Calculated properties

Task: estimate the optB86b-vdW result for an ultrathin sheet of ordered W$_{0.5}$Mo$_{0.5}$O$_{3}$ [Pmc2$_{1}$, no. 26] (layer count 2).
Answer: theoretical band gap 0.75 eV